Computed values

We ran HSE06 on BeZnSi$_2$P$_4$ [I$\bar{4}$] and found that its computed smallest direct gap is 1.97 eV.
When Bi-I is calculated with Meep, on r2SCAN+D4, the WGP extinction ratio at 193 nm is 5.2 dB and the wire-grid polarizer transmittance at 193 nm is 18 %.
When Ca$_6$Sn$_2$NF [Fm$\bar{3}$m] (temperature: 600, bands: hse06, carriers: holes, doping: 19) is calculated with strained cells' stresses (r2SCAN), the longitudinal elastic modulus (AMSET input) is 108 GPa.
When Ca$_5$Al$_6$O$_{14}$ [Cmc2$_1$] is calculated with r2SCAN0 (remark: without LO-TO splitting), the maximum zone-center phonon frequency (no LO-TO splitting) is 939 cm⁻¹.
When SrAl$_9$ZrO$_{15}$(BO$_3$) [P6$_3$] is calculated with r2SCAN, the elastic shear modulus is 128 GPa and the E is 320 GPa.
When Mn$_3$O$_5$(OH) [Cm] is calculated with r2SCAN, the mass per unit volume is 4.75 g/cc, the formation energy ΔE$_{cp}$ relative to the most competing phases is 12 meV atom⁻¹ and the energy of cohesion is 4.78 eV atom⁻¹.
When Sm$_6$RuO$_{12}$ [R$\bar{3}$] is calculated with r2SCAN (remark: 4f levels left out), the computed smallest direct gap is 0.11 eV.
When YMn6Sn6 [P6/mmm] is calculated with r2SCAN, the computed E$_g$ is 0.00 eV.
When the (10$\bar{1}$7) PbSnO$_3$ surface [R$\bar{3}$] is calculated with r2SCAN+rVV10, the surface energy is 0.17 J/m².
When SrNdSi4 [I-4m2] is calculated with r2SCAN, the elastic shear modulus is 47 GPa and the E is 115 GPa.
When Bi$_2$Sn$_3$Te$_6$ [R$\bar{3}$m] is calculated with HSEsol, the V/N is 32.3 Å3/atom.
When the (11-20) surface of BaZn3Al2 [P6/mmm] is calculated with r2SCAN+rVV10, the surface energy is 0.84 J/m².
We ran r2SCAN on the (010) Sr$_2$Ta$_2$O$_7$ surface [Cmcm] and found that its ionisation energy is 6.73 eV.
When the (11$\bar{2}$) monoclinic N$_2$O$_4$ surface is calculated with r2SCAN+rVV10, the surface energy is 0.16 J/m².
We ran r2SCAN on KTiPSe$_5$ [C2/m] and found that its V/N is 28.9 Å3/atom.
When L12 MgAg3 [Pm-3m] is calculated with r2SCAN, the mass per unit volume is 8.28 g/cc, the formation energy ΔE$_{cp}$ relative to the most competing phases is 6 meV atom⁻¹, the energy of cohesion is 2.70 eV atom⁻¹ and the density of states at the Fermi level is 0.28 per eV per atom.
We ran r2SCAN on α-MoSi2 [I4/mmm] and found that its electrical resistivity of a square nanowire 8 nm wide at 300 K (r2SCAN) is 26.6 μΩ cm.
We ran r2SCAN on Li$_4$V$_2$F$_9$ [P$\bar{3}$c1] and found that its Λ at κ$_{cum}$/κ$_L$ = 0.5 (r2SCAN phonon BTE, 300 K) is 9.7 nm and its 4ph scattering rate Γ$_{4ph}$ normalised by the total rate for heat-carrying modes at 300 K (BTE with r2SCAN force constants) is 8.9 %.
When CdZnS$_2$ [Pmn2$_1$] is calculated with r2SCAN+rVV10, the net spin moment is 0.00 μ_B/atom.
We ran the Bethe-Salpeter equation for an X-ray absorption spectrum (on r2SCAN's bands) on ZnAlF$_5$·2H$_2$O [Imma] (remark: at one of F's 2 sites) and found that its BSE-calculated cross-section σ at the first peak of the fluorine K-edge NEXAFS spectrum is 0.89 Mb.
When RaCaF$_4$ [Cmc2$_1$] is calculated with r2SCAN+rVV10 (remark: without LO-TO splitting), the maximum zone-center phonon frequency (no LO-TO splitting) is 430 cm⁻¹.
When BaAuZn$_2$Ge [I4mm] is calculated with Eliashberg theory (on r2SCAN's linear response, with PBEsol's spin-orbit correction), the λ⟨ω²⟩ (r2SCAN, with any SOC correction) is 60 meV² and the logarithmically averaged phonon energy ħω_log is 9.0 meV.
When Sc2TiO5 [Cmc21] is calculated with DD-RSH-CAM, the computed E$_g$ is 6.56 eV.
We ran r2SCANh on Ba2SrTeO6 [R-3] and found that its computed smallest direct gap is 5.41 eV, its mass per unit volume is 6.16 g/cc and its formation energy ΔE$_{cp}$ relative to the most competing phases is -46 meV atom⁻¹.